Computed values

formula	case	functional	remark	harmonic wavenumber [cm-1]
α-cristobalite SiO2(101) slab bearing 4.9 single silanols (≡Si-OH) per square nanometer of surface	band of the Si-O stretch of OH bonded to Si (mixed with the motion of the slab's own bonds; bend of OH bonded to Si; one mode per cell) at the reacting site before the step O-Hf(C5H5)(NMe2)(OH)* + H2O → O-Hf(C5H5)(OH)2* + HNMe2 (earlier: HfCp(NMe2)3 binds at O-H and loses NMe2 as HNMe2, then H2O replaces the grafted group's NMe2 with OH, releasing HNMe2), 1.6 nm² cell	GGA-PBEsol	such values missed their lab check in r2SCAN+rVV10	918